DFT results

| compound | system | functional | remark | result |
|---|---|---|---|---|
| reaction TiBr4(g) + Si2Cl6(g) → Ti(SiCl3)Br3(g) + SiBrCl3(g) | - | transition-state theory with Eckart tunneling on PBE0-D3(BJ)//ωB97X-D3(BJ) | not checked against measurements | log10 of the rate constant in cm³ molecule⁻¹ s⁻¹ (100 °C, high-pressure limit) -45.5; log10 of the rate constant in cm³ molecule⁻¹ s⁻¹ (200 °C, high-pressure limit) -39.2; log10 of the rate constant in cm³ molecule⁻¹ s⁻¹ (300 °C, high-pressure limit) -35.0; log10 of the rate constant in cm³ molecule⁻¹ s⁻¹ (400 °C, high-pressure limit) -32.0 |
| gas-phase abstraction Ir(EtCp)(cod) + CH3 → Ir(cyclo[CH2CH2CHCHCH2CHCHCH])(EtCp) + CH4 | cod: 1,5-cyclooctadiene | transition-state theory with Eckart tunneling on PBE0-D3(BJ)//ωB97X-D3(BJ) | not checked against measurements | log10 of the rate constant in cm³ molecule⁻¹ s⁻¹ (100 °C, high-pressure limit) -15.6; log10 of the rate constant in cm³ molecule⁻¹ s⁻¹ (200 °C, high-pressure limit) -15.1; log10 of the rate constant in cm³ molecule⁻¹ s⁻¹ (300 °C, high-pressure limit) -14.8; log10 of the rate constant in cm³ molecule⁻¹ s⁻¹ (400 °C, high-pressure limit) -14.5 |
| gas-phase protolysis InCp + HCOOH → In(HCOO) + CpH | - | transition-state theory with Eckart tunneling on r²SCAN-D4//ωB97X-D3(BJ) | the same calculation in ωB97M-V missed its lab check on rates | log10 of the rate constant in cm³ molecule⁻¹ s⁻¹ (100 °C, high-pressure limit) -17.5; log10 of the rate constant in cm³ molecule⁻¹ s⁻¹ (200 °C, high-pressure limit) -16.8; log10 of the rate constant in cm³ molecule⁻¹ s⁻¹ (300 °C, high-pressure limit) -16.3; log10 of the rate constant in cm³ molecule⁻¹ s⁻¹ (400 °C, high-pressure limit) -15.9 |
| reaction MoOCl4(g) + SiH4(g) → MoO(SiH3)Cl3(g) + HCl(g) | - | transition-state theory with Eckart tunneling on r²SCAN-D4//ωB97X-D3(BJ) (ωB97X-V for some structures) | not checked against measurements | log10 of the rate constant in cm³ molecule⁻¹ s⁻¹ (100 °C, high-pressure limit) -28.8; log10 of the rate constant in cm³ molecule⁻¹ s⁻¹ (200 °C, high-pressure limit) -25.4; log10 of the rate constant in cm³ molecule⁻¹ s⁻¹ (300 °C, high-pressure limit) -23.1; log10 of the rate constant in cm³ molecule⁻¹ s⁻¹ (400 °C, high-pressure limit) -21.5 |
| gas-phase reaction Si(CH3)2(N(CH3)2)2 + Si(OCH3)(OSiH3)3 → Si(CH3)2(OCH3)(N(CH3)2) + Si(OSiH3)3(N(CH3)2) | second reactant: a molecular model of a methoxy group; surface modeled: silica | transition-state theory with Eckart tunneling on r²SCAN-D4//ωB97X-D3(BJ) | not checked against measurements; part of the path wasn't followed, so the barrier may be higher | log10 of the rate constant in cm³ molecule⁻¹ s⁻¹ (100 °C, high-pressure limit) -31.7; log10 of the rate constant in cm³ molecule⁻¹ s⁻¹ (200 °C, high-pressure limit) -29.1; log10 of the rate constant in cm³ molecule⁻¹ s⁻¹ (300 °C, high-pressure limit) -27.3; log10 of the rate constant in cm³ molecule⁻¹ s⁻¹ (400 °C, high-pressure limit) -26.1 |
| gas-phase abstraction from SiH3N(CH3)2 by CH3 to form SiH2N(CH3)2 and CH4 | - | transition-state theory with Eckart tunneling on r²SCAN-D4//ωB97X-D3(BJ) | - | log10 of the rate constant in cm³ molecule⁻¹ s⁻¹ (100 °C, high-pressure limit) -14.8; log10 of the rate constant in cm³ molecule⁻¹ s⁻¹ (200 °C, high-pressure limit) -14.3; log10 of the rate constant in cm³ molecule⁻¹ s⁻¹ (300 °C, high-pressure limit) -14.0; log10 of the rate constant in cm³ molecule⁻¹ s⁻¹ (400 °C, high-pressure limit) -13.7 |
| the gas-phase oxidative addition MoCp2 + H2 → MoH2Cp2 | - | transition-state theory with Eckart tunneling on ωB97M-V//ωB97X-D3(BJ) | this method missed its lab check on rates; needs a change of spin, so may be far slower; may be far slower at low pressure; a path in another spin may be far faster | log10 of the rate constant in cm³ molecule⁻¹ s⁻¹ (100 °C, triplet path, high-pressure limit) -23.1; log10 of the rate constant in cm³ molecule⁻¹ s⁻¹ (200 °C, triplet path, high-pressure limit) -20.6; log10 of the rate constant in cm³ molecule⁻¹ s⁻¹ (300 °C, triplet path, high-pressure limit) -18.9; log10 of the rate constant in cm³ molecule⁻¹ s⁻¹ (400 °C, triplet path, high-pressure limit) -17.6 |
| gas-phase ligand-exchange reaction NbF5 + BCl3 → NbClF4 + BCl2F | - | transition-state theory with Eckart tunneling on CCSD(T)//ωB97X-D3(BJ) | not checked against measurements; overstated, as the saddle lies below the reactants; its basis overbinds saddles with such heavy atoms, so the barrier is probably too low | log10 of the rate constant in cm³ molecule⁻¹ s⁻¹ (100 °C, high-pressure limit) -14.2; log10 of the rate constant in cm³ molecule⁻¹ s⁻¹ (200 °C, high-pressure limit) -14.2; log10 of the rate constant in cm³ molecule⁻¹ s⁻¹ (300 °C, high-pressure limit) -14.2; log10 of the rate constant in cm³ molecule⁻¹ s⁻¹ (400 °C, high-pressure limit) -14.2 |
| the gas-phase reaction RuCp2 + Si(CH3)(OSiH3)3 → Ru(CH3)Cp + Si(OSiH3)3(cyclo[CHCHCHCHCH]) | second reactant: a molecular model of a methyl; surface modeled: a low-k organosilicate | transition-state theory with Eckart tunneling on PW6B95-D3(BJ)//ωB97X-D3(BJ) | not checked against measurements; another of the model's groups binds in the highest saddle, which may lie too low; part of the path wasn't followed, so the barrier may be higher | log10 of the rate constant in cm³ molecule⁻¹ s⁻¹ (100 °C, high-pressure limit) -63.1; log10 of the rate constant in cm³ molecule⁻¹ s⁻¹ (200 °C, high-pressure limit) -53.2; log10 of the rate constant in cm³ molecule⁻¹ s⁻¹ (300 °C, high-pressure limit) -46.7; log10 of the rate constant in cm³ molecule⁻¹ s⁻¹ (400 °C, high-pressure limit) -42.0 |
| protonolysis reaction SiH(CH3)3(g) + CH3OH(g) → SiH(CH3)2(OCH3)(g) + CH4(g) | - | transition-state theory with Eckart tunneling on r²SCAN-D4//ωB97X-D3(BJ) | the same calculation in ωB97M-V missed its lab check on rates | log10 of the rate constant in cm³ molecule⁻¹ s⁻¹ (100 °C, high-pressure limit) -36.6; log10 of the rate constant in cm³ molecule⁻¹ s⁻¹ (200 °C, high-pressure limit) -31.9; log10 of the rate constant in cm³ molecule⁻¹ s⁻¹ (300 °C, high-pressure limit) -28.7; log10 of the rate constant in cm³ molecule⁻¹ s⁻¹ (400 °C, high-pressure limit) -26.5 |
| gas-phase ligand-exchange reaction MoOCl4 + Si2H6 → MoH(O)Cl3 + SiH3SiH2Cl | - | transition-state theory with Eckart tunneling on ωB97M-V//ωB97X-D3(BJ) | not checked against measurements; part of the path wasn't followed, so the barrier may be higher | log10 of the rate constant in cm³ molecule⁻¹ s⁻¹ (100 °C, high-pressure limit) -24.3; log10 of the rate constant in cm³ molecule⁻¹ s⁻¹ (200 °C, high-pressure limit) -22.2; log10 of the rate constant in cm³ molecule⁻¹ s⁻¹ (300 °C, high-pressure limit) -20.8; log10 of the rate constant in cm³ molecule⁻¹ s⁻¹ (400 °C, high-pressure limit) -19.8 |
| the gas-phase silylation Al(CH3)2Cl + Si2H6 → Al(SiH3)(CH3)2 + SiH3Cl | - | transition-state theory with Eckart tunneling on PW6B95-D3(BJ)//ωB97X-D3(BJ) | not checked against measurements | log10 of the rate constant in cm³ molecule⁻¹ s⁻¹ (100 °C, high-pressure limit) -33.0; log10 of the rate constant in cm³ molecule⁻¹ s⁻¹ (200 °C, high-pressure limit) -29.1; log10 of the rate constant in cm³ molecule⁻¹ s⁻¹ (300 °C, high-pressure limit) -26.5; log10 of the rate constant in cm³ molecule⁻¹ s⁻¹ (400 °C, high-pressure limit) -24.6 |
| gas-phase oxidative addition Mo(CH2CHCH2)Cp(CO) + H2O → MoH(CH2CHCH2)Cp(OH)(CO) | - | transition-state theory with Eckart tunneling on ωB97M-V//ωB97X-D3(BJ) | this method missed its lab check on rates; part of the path wasn't followed, so the barrier may be higher; may be far slower at low pressure | log10 of the rate constant in cm³ molecule⁻¹ s⁻¹ (100 °C, high-pressure limit) -19.2; log10 of the rate constant in cm³ molecule⁻¹ s⁻¹ (200 °C, high-pressure limit) -18.2; log10 of the rate constant in cm³ molecule⁻¹ s⁻¹ (300 °C, high-pressure limit) -17.5; log10 of the rate constant in cm³ molecule⁻¹ s⁻¹ (400 °C, high-pressure limit) -16.9 |
| reaction InCl3(g) + Si2H6(g) → In(SiH3)Cl2(g) + SiH3Cl(g) | - | transition-state theory with Eckart tunneling on PW6B95-D3(BJ)//ωB97X-D3(BJ) | not checked against measurements | log10 of the rate constant in cm³ molecule⁻¹ s⁻¹ (100 °C, high-pressure limit) -27.7; log10 of the rate constant in cm³ molecule⁻¹ s⁻¹ (200 °C, high-pressure limit) -24.9; log10 of the rate constant in cm³ molecule⁻¹ s⁻¹ (300 °C, high-pressure limit) -23.0; log10 of the rate constant in cm³ molecule⁻¹ s⁻¹ (400 °C, high-pressure limit) -21.6 |
| protonolysis reaction MoCl5(g) + N2H4(g) → Mo(NH2NH)Cl4(g) + HCl(g) | - | transition-state theory with Eckart tunneling on CCSD(T)//ωB97X-D3(BJ) | the same calculation in ωB97M-V missed its lab check on rates; overstated, as the saddle lies below the reactants; its basis overbinds saddles with such heavy atoms, so the barrier is probably too low | log10 of the rate constant in cm³ molecule⁻¹ s⁻¹ (100 °C, high-pressure limit) -10.7; log10 of the rate constant in cm³ molecule⁻¹ s⁻¹ (200 °C, high-pressure limit) -11.6; log10 of the rate constant in cm³ molecule⁻¹ s⁻¹ (300 °C, high-pressure limit) -12.1; log10 of the rate constant in cm³ molecule⁻¹ s⁻¹ (400 °C, high-pressure limit) -12.5 |
| the gas-phase abstraction SiH2Cl2 + H → SiHCl2 + H2 | - | transition-state theory with Eckart tunneling on r²SCAN-D4//ωB97X-D3(BJ) | - | log10 of the rate constant in cm³ molecule⁻¹ s⁻¹ (100 °C, high-pressure limit) -9.1; log10 of the rate constant in cm³ molecule⁻¹ s⁻¹ (200 °C, high-pressure limit) -9.2; log10 of the rate constant in cm³ molecule⁻¹ s⁻¹ (300 °C, high-pressure limit) -9.3; log10 of the rate constant in cm³ molecule⁻¹ s⁻¹ (400 °C, high-pressure limit) -9.3 |
| the gas-phase abstraction MoI4 + SiH3 → MoI3 + SiH3I | - | transition-state theory with Eckart tunneling on PBE0-D3(BJ)//ωB97X-D3(BJ) | not checked against measurements; in ωB97M-V at 300 °C it's limited by collisions, so only an upper bound; overstated, as the saddle lies below the reactants | log10 of the rate constant in cm³ molecule⁻¹ s⁻¹ (100 °C, high-pressure limit) -9.4; log10 of the rate constant in cm³ molecule⁻¹ s⁻¹ (200 °C, high-pressure limit) -9.3; log10 of the rate constant in cm³ molecule⁻¹ s⁻¹ (300 °C, high-pressure limit) -9.3; log10 of the rate constant in cm³ molecule⁻¹ s⁻¹ (400 °C, high-pressure limit) -9.4 |
| gas-phase reaction HfCpCl3 + cyclo[OSiH2OSiH2OSiH2] → Hf(OSiH2OSiH2OSiH2Cl)CpCl2 | second reactant: a molecular model of a siloxane ring of three Si; surface modeled: silica | transition-state theory with Eckart tunneling on r²SCAN-D4//ωB97X-D3(BJ) | not checked against measurements | log10 of the rate constant in cm³ molecule⁻¹ s⁻¹ (100 °C, high-pressure limit) -24.8; log10 of the rate constant in cm³ molecule⁻¹ s⁻¹ (200 °C, high-pressure limit) -23.0; log10 of the rate constant in cm³ molecule⁻¹ s⁻¹ (300 °C, high-pressure limit) -21.8; log10 of the rate constant in cm³ molecule⁻¹ s⁻¹ (400 °C, high-pressure limit) -20.9 |
| the gas-phase oxidative addition Ru(CH2CHCHCH2)(CO)2 + Si2H6 → Ru(CH2CHCHCH2)(SiH3)2(CO)2 | - | transition-state theory with Eckart tunneling on PW6B95-D3(BJ)//ωB97X-D3(BJ) | the same calculation in ωB97M-V missed its lab check on rates; overstated, as the saddle lies below the reactants; may be far slower at low pressure | log10 of the rate constant in cm³ molecule⁻¹ s⁻¹ (100 °C, high-pressure limit) -12.1; log10 of the rate constant in cm³ molecule⁻¹ s⁻¹ (200 °C, high-pressure limit) -12.8; log10 of the rate constant in cm³ molecule⁻¹ s⁻¹ (300 °C, high-pressure limit) -13.2; log10 of the rate constant in cm³ molecule⁻¹ s⁻¹ (400 °C, high-pressure limit) -13.5 |
| oxygen atom transfer between CrO2Cl2 and CO to give CrOCl2 and CO2 in the gas phase | - | transition-state theory with Eckart tunneling on PW6B95-D3(BJ)//ωB97X-D3(BJ) | the same calculation in ωB97M-V missed its lab check on rates; spin-contaminated; needs a change of spin, so may be far slower | log10 of the rate constant in cm³ molecule⁻¹ s⁻¹ (100 °C, singlet path, high-pressure limit) -22.9; log10 of the rate constant in cm³ molecule⁻¹ s⁻¹ (200 °C, singlet path, high-pressure limit) -20.7; log10 of the rate constant in cm³ molecule⁻¹ s⁻¹ (300 °C, singlet path, high-pressure limit) -19.2; log10 of the rate constant in cm³ molecule⁻¹ s⁻¹ (400 °C, singlet path, high-pressure limit) -18.2 |
| gas-phase oxidative addition CoCp(CO) + CH3CH2I → Co(C2H5)CpI(CO) | - | transition-state theory with Eckart tunneling on PBE0-D3(BJ)//ωB97X-D3(BJ) | the same calculation in ωB97M-V missed its lab check on rates; needs a change of spin, so may be far slower; may be far slower at low pressure; backside and radical paths weren't searched | log10 of the rate constant in cm³ molecule⁻¹ s⁻¹ (100 °C, triplet path, high-pressure limit) -22.2; log10 of the rate constant in cm³ molecule⁻¹ s⁻¹ (200 °C, triplet path, high-pressure limit) -20.6; log10 of the rate constant in cm³ molecule⁻¹ s⁻¹ (300 °C, triplet path, high-pressure limit) -19.5; log10 of the rate constant in cm³ molecule⁻¹ s⁻¹ (400 °C, triplet path, high-pressure limit) -18.7 |
| gas-phase ligand exchange Ni(CH2CHCH2)Cp + Al(CH3)3 → Ni(CH2CHCH2)(CH3) + Al(CH3)2Cp | - | transition-state theory with Eckart tunneling on r²SCAN-D4//ωB97X-D3(BJ) | not checked against measurements; in ωB97M-V at 300 °C it's limited by the products' separation, so only an upper bound | log10 of the rate constant in cm³ molecule⁻¹ s⁻¹ (100 °C, high-pressure limit) -28.8; log10 of the rate constant in cm³ molecule⁻¹ s⁻¹ (200 °C, high-pressure limit) -24.4; log10 of the rate constant in cm³ molecule⁻¹ s⁻¹ (300 °C, high-pressure limit) -21.5; log10 of the rate constant in cm³ molecule⁻¹ s⁻¹ (400 °C, high-pressure limit) -19.5 |
| the gas-phase ligand exchange ReF6 + Al(CH3)3 → Re(CH3)F5 + Al(CH3)2F | - | transition-state theory with Eckart tunneling on r²SCAN-D4//ωB97X-D3(BJ) | not checked against measurements; strong spin-orbit coupling is left out | log10 of the rate constant in cm³ molecule⁻¹ s⁻¹ (100 °C, high-pressure limit) -16.1; log10 of the rate constant in cm³ molecule⁻¹ s⁻¹ (200 °C, high-pressure limit) -15.8; log10 of the rate constant in cm³ molecule⁻¹ s⁻¹ (300 °C, high-pressure limit) -15.6; log10 of the rate constant in cm³ molecule⁻¹ s⁻¹ (400 °C, high-pressure limit) -15.5 |
| gas-phase reaction MoO2Br2 + Si(OH)(NH2)3 → MoO(OSi(NH2)3)(OH)Br2 | second reactant: a molecular model of a silanol on nitride; surface modeled: silicon nitride | transition-state theory with Eckart tunneling on PBE0-D3(BJ)//ωB97X-D3(BJ) | not checked against measurements; another of the model's groups binds in the highest saddle, which may lie too low; part of the path wasn't followed, so the barrier may be higher | log10 of the rate constant in cm³ molecule⁻¹ s⁻¹ (100 °C, high-pressure limit) -18.4; log10 of the rate constant in cm³ molecule⁻¹ s⁻¹ (200 °C, high-pressure limit) -18.2; log10 of the rate constant in cm³ molecule⁻¹ s⁻¹ (300 °C, high-pressure limit) -18.0; log10 of the rate constant in cm³ molecule⁻¹ s⁻¹ (400 °C, high-pressure limit) -17.8 |